First-principles data

At the scalar-relativistic PBE0 level, a neutral K atom interacting with a neutral I atom in vacuum (lowest-lying state found, classical elastic scattering, repulsive part of the interaction, vs. relative kinetic energy) (remark: not checked against measurements) shows a momentum-transfer cross section (at 100 eV) of 5.10 Å², a momentum-transfer cross section (at 300 eV) of 2.96 Å², a momentum-transfer cross section (at 1000 eV) of 1.46 Å² and a momentum-transfer cross section (at 3000 eV) of 0.712 Å².